First-principles data

AlN in the NaCl (B1) structure containing 4.17% indium and 4.17% yttrium on the metal sites (stress-free, one quasi-random Al44In2Y2N48 cell) was studied in PBEsol (remark: the same calculation in r2SCAN+rVV10 missed its lab check), where its total energy difference with respect to the wurtzite phase equals 272.2 meV per formula unit. Cu on Zn's site next to a vacancy of Zn in wurtzite ZnO in P63mc (net spin 4 μB at charge +1 and 3 μB at charge 0) was studied in r²SCAN (remark: the spin is unsure; one charge would lose its carrier to a band), where its ΔQ (+1/0) equals 0.64 amu^½ Å and its peak atomic displacement for the +1/0 charge-state pair equals 0.02 angstrom.